monoclinic B2 Ca1 H8 [C2]
functional: r2SCAN
D_calc: 1.29 g/cm3
energy relative to the most stable decomposition products: 146 meV per atom
atomization energy per atom: 3.27 eV atom⁻¹
expt.: B2 Ca1 H8 (phase not stated): density = 1.069 g/cm³